MgBiO3 (R-3, rhombohedral), neutral Li interstitial, 70-atom cell, μ_i = μ_i(pure element)
functional: HSE06
remark: doubtful: it includes the strain energy of another functional's geometry
formation energy: -1.45 eV

Zr2CuAs4 (P-4m2, tetragonal), neutral vacancy on the As sublattice (site 2 of 3), 28-atom cell, μ_i = μ_i(pure element)
functional: HSE06
remark: doubtful: it includes the strain energy of another functional's geometry
formation energy: 0.48 eV